Computed values

At the transition-state theory with Eckart tunneling on ωB97M-V//ωB97X-D3(BJ) level, the gas-phase reaction Mo(MeCp)(CO)(NO) + Si(NH2)4 → MoH(NHSi(NH2)3)(MeCp)(CO)(NO) (second reactant: a molecular model of an amino group; surface modeled: silicon nitride) (remark: not checked against measurements; the pair may be trapped as a complex) shows a log₁₀ of the rate coefficient in cm³ molecule⁻¹ s⁻¹ at 100 °C in the high-pressure limit of -15.3, a log₁₀ of the rate coefficient in cm³ molecule⁻¹ s⁻¹ at 200 °C in the high-pressure limit of -15.3, a log₁₀ of the rate coefficient in cm³ molecule⁻¹ s⁻¹ at 300 °C in the high-pressure limit of -15.2 and a log₁₀ of the rate coefficient in cm³ molecule⁻¹ s⁻¹ at 400 °C in the high-pressure limit of -15.2.
According to HSE06 (partly with r²SCAN force constants) + T-matrix and Boltzmann transport, a Mg atom occupying a C lattice site in 4H-silicon carbide (4H phase, k site of the C sublattice, net charge +4, off-center relaxation of Mg to a vacancy–interstitial-type geometry, N_def = 1 x 10^20 cm^-3, no phonon scattering by free electrons or holes) (remark: the same calculation in r2SCAN missed its lab check on dopants that give free carriers; from a small supercell, whose images affect the defect strongly; rough, as an atom is too loosely held to be harmonic) has a ⟨τ_ph-def⁻¹⟩ at 2 THz (mass difference only) of 0.014 ns⁻¹, a ⟨τ_ph-def⁻¹⟩ at 3 THz (mass difference only) of 0.074 ns⁻¹, a ⟨τ_ph-def⁻¹⟩ at 4 THz (mass difference only) of 0.25 ns⁻¹, a ⟨τ_ph-def⁻¹⟩ at 6 THz (mass difference only) of 1.8 ns⁻¹, a ⟨τ_ph-def⁻¹⟩ at 8 THz (mass difference only) of 8.9 ns⁻¹ and a ⟨τ_ph-def⁻¹⟩ at 12 THz (mass difference only) of 8.1 ns⁻¹.
According to ωB97M-V//ωB97X-D3(BJ), gaseous HfF(NH3) (name: amminefluorohafnium) (remark: spin-contaminated) has an energy of the relaxed cation relative to the cation at the neutral geometry of -0.10 eV.
At the B2GP-PLYP-D3(BJ)//ωB97X-D3(BJ) level, the neutral Cl loss channel in DEA to gaseous CuCl(C₂H₄) leaving Cu(C₂H₄)⁻ as a loosely bound complex (remark: not checked against measurements) shows a thermochemical onset at 0 K of 4.23 eV.
At the r²SCAN+rVV10 level, wurtzite-structure GaN with 18.8% cation-site occupancy by zirconium and 6.25% charge-compensating metal-site vacancies (zero stress, single Ga₃₆Zr₉N₄₈ SQS, lowest-energy unconstrained switching path found, 48 f.u. reversed) (remark: not checked against measurements) shows a polarization switching barrier of 78.9 meV per formula unit.
According to ωB97M-V/SMD//B3LYP-D4, the aqueous Ga–P oxidation reaction between H₂O₂ and the GaCl₂(H₂O)–PH₂ molecular cluster model of GaP (3 additional explicit water molecules, 1 M etchant, stepwise oxidation) (remark: this method missed its lab check; includes the metal's uptake of water; the metal may hold too few waters) has a ΔE_elec of the reactant complex vs. separated reactants of -51.0 kJ mol⁻¹, an electronic energy of the first intermediate relative to the separated reactants (with the bond whole and no new group other than water on the metal after the oxidant has split) of -387.8 kJ/mol, an electronic energy of the second saddle point (H transfer) relative to the separated-reactant asymptote of -370.3 kJ mol⁻¹, an electronic energy of the second intermediate relative to the separated reactants (with the bond whole and no new group other than water on the metal after the oxidant has split) of -375.3 kJ/mol, an electronic energy change from the separated reactants to the third transition state, in which a new Ga–O bond is formed of -365.8 kJ mol⁻¹ and an electronic energy of the third intermediate relative to the separated reactants (with the bond whole and a new group other than water on the metal after the oxidant has split) of -371.6 kJ/mol.
According to DFT (r2SCAN), S-for-Al substitution at the coincidence-site-lattice interface of Al₃Sc(111) with O-terminated α-quartz SiO₂(0001) (most favorable segregation site, 1 solute per 0.87 nm², supercell with 3:4 surface cells, rotation angle 30°, in-plane strains in SiO₂ of 1.7% and 1.7%) (remark: an idealized interface, with no sites tried inside the SiO2; the partner has distorted; a lower structure may exist) has a distance between the sulfur solute and its closest aluminum neighbor of 2.39 Å, a distance between the sulfur solute and its closest scandium neighbor of 2.67 Å, a distance between the sulfur solute and its closest oxygen neighbor of 2.99 Å and a Voronoi volume of the S solute of 20.3 Å3.
At the CCSD(T)//ωB97X-D3(BJ) level, the gas-phase formation of Co(NH₂NH)(CO)₃ and CH₃CHCH₂ from Co(CH₂CHCH₂)(CO)₃ and N₂H₄ by protonolysis (remark: the same calculation in ωB97M-V missed its lab check on transition metals' reaction enthalpies; a large T1 diagnostic) shows an enthalpy change from reactants to products at 298 K of 33.8 kJ mol⁻¹.
According to hybrid DFT (HSE06), a Co atom occupying a Zn lattice site in wurtzite zinc oxide (charge +1, spin 2, about Cs symmetry, nucleus: O with 4 Zn at 1.95 to 1.98 Å, 4.96 Å from the atom with the most spin, mean of 3 alike) has a ¹⁷O Fermi contact term of -0.36 MHz, an anisotropic ¹⁷O hyperfine coupling constant b (A∥ = a + 2b) of -0.25 MHz, a nuclear quadrupole coupling constant of ¹⁷O of -0.38 MHz, a η of 0.33, a Voronoi atomic spin population ρ of 0.004 electrons and an integrated p spin density inside the atomic PAW sphere of 0.004 electrons.
According to r²SCAN + T-matrix and Boltzmann transport, an Ag atom occupying an Al lattice site in sapphire (aluminum oxide) (q = -2, Ag relaxed off-site, no electron–phonon scattering, defect density 1e20 cm⁻³, T = 300 K, relaxation time approximation) (remark: this method missed its lab check on dopants that give free carriers; the defect's scattering is probably a little low; may not be converged in the phonon mesh) has a frequency at which the cumulative κ_L reaches 50% of its total of 5.2 THz and a phonon mean free path Λ corresponding to a normalized cumulative thermal conductivity of 50% of 34 nm.
At the harmonic transition-state theory on r²SCAN+rVV10//rev-vdW-DF2 level, the reaction SiI2CH2CHCH2* → CH2CHCH2* + SiI2* on Ni/Si-terminated NiSi(111) (remark: the same calculation in rev-vdW-DF2 missed its lab check on barriers; no saddle was found on the path) shows a log10(k_1/s⁻¹), forward step, T = 200 °C of -1.6, a log10(k_1/s⁻¹), forward step, T = 300 °C of 1.1 and a log10(k_1/s⁻¹), forward step, T = 400 °C of 3.0.
According to r²SCAN+rVV10//rev-vdW-DF2, the reaction Si(CH3)2* → SiCH3* + CH3* on Co(0001) (remark: the same calculation in rev-vdW-DF2 missed its lab check) has an activation energy from the adsorbed reactant of 0.66 eV.
At the B2GP-PLYP-D3(BJ)//ωB97X-D3(BJ) level, dissociative electron ionisation of an isolated CFClI₂ molecule giving neutral CFClI, I⁺ and 2 outgoing electrons (remark: this method's mean absolute error is over its lab check's limit) shows a thermochemical onset at 0 K of 12.08 eV.
According to PBE0-D3(BJ)//ωB97X-D3(BJ), the electron-attachment-induced fragmentation of vapor-phase HfCl(OH) into Hf(OH)⁻ and neutral Cl (remark: not checked against measurements; the spin-orbit correction may lower a closed shell slightly too much) has a thermochemical onset at 0 K of 5.00 eV.
According to PBE0-D3(BJ)//ωB97X-D3(BJ), the gas-phase dissociative ionization e⁻ + ZrF3(NMe2) → ZrF2(NMe2) + F⁺ + 2 e⁻ (remark: not checked against measurements) has a thermochemical onset at 0 K of 23.93 eV.
At the ωB97X-D3(BJ) level, the transition state of the gas-phase ligand exchange IrF6 + SiCl4 → IrClF5 + SiCl3F (quartet path, step 1 of 2) shows a length of the Ir–F bond that is cleaved in the reaction of 1.95 Å, a Mayer bond order of the Ir–F bond broken in the reaction of 0.54, a length of the Si–Cl bond that is cleaved in the reaction of 2.12 Å, a Mayer bond order of the Si–Cl bond broken in the reaction of 0.92, a distance between the Ir and Cl atoms that become bonded in the reaction of 3.50 Å and a MBO of the Ir–Cl bond that forms in the reaction of 0.11.
According to B3LYP-D4/C-PCM, the second transition state in the aqueous cleavage of the Zn-O bond of Zn(OH)(H2O)2-OSn(OH)3 (a cluster model of an oxide of In, Ga, Zn or Sn, such as IGZO or ITO) by HF with H3O⁺ (3 further explicit waters, etchant at 1 mol/L, its parts already together, a path on which the metal first binds the new group; at this point: H transfer) has a r(Zn–O_leaving) of 2.329 Å and a magnitude of the imaginary vibrational frequency of 554 cm^-1.
At the RPBE//rev-vdW-DF2 level, hydrogen adatom on the silicon-terminated NiSi₂(111) surface (remark: the same calculation in rev-vdW-DF2 missed its lab check) shows a ΔE_f (vs. H₂(g)) of -0.22 eV.
At the DFT-PBEsol level, C atoms randomly occupying interstitial sites in tetragonal copper dialuminide (I4/mcm, No. 140) (defect-to-lattice-site ratio 2.9:100) shows a theoretical density of 4.47 g/cc and a (V − V_perfect)/V_perfect at equal number of lattice sites (uncertainty ≥ 0.5 pp) of 1.5 %.
At the CCSD(T)//ωB97X-D3(BJ) level, the gas-phase dissociative electron attachment e⁻ + SO2Br → SO2 + Br⁻ (remark: not checked against measurements) shows a thermochemical onset at 0 K of -3.36 eV.
According to ωB97M-V//ωB97X-D3(BJ), the gas-phase electron–HOI collision process yielding the IO⁺ fragment ion, a neutral H atom and 2 free electrons (remark: not checked against measurements) has a thermochemical onset at 0 K of 13.95 eV.
According to ωB97X-D3(BJ), gaseous RhS2⁻ (singlet, anion of: rhodium disulfide) (remark: a ground state's spin is unsure; lacks the spin-orbit correction) has a center-to-ligand Rh-S separation of 2.069 Å and a ∠S–Rh–S of 129 deg.
At the DFT (r2SCAN) level, Ga on Hf's site in HfZrO4 (Pc) (net spin 1 μB at charge -2 and 0 μB at charge -3) (remark: one charge is never the lowest (negative U); the same atoms are lower as another defect; from an extrapolated curve; such values missed their lab check) shows a ΔE_rel at q = -3, initial geometry q = -2 of 0.82 eV and a mean number of phonons emitted (Huang–Rhys factor) on relaxing in charge state -3 from the charge -2 geometry of 31.
According to harmonic transition-state theory on RPBE//rev-vdW-DF2, the reaction SiH2I2* → SiH2I* + I* on Si-terminated PtSi(011) (axes b < a < c) precovered with 6.3 Cl per nm² (A = 1.58 nm²) (remark: the barrier may be too high, as the path starts above the reactants' lowest state; the layer rearranges into a higher form than its reference, and a lower one may exist) has a decadic logarithm of the reactive sticking coefficient at 300 °C in the absence of blocking by the layer of -32.2.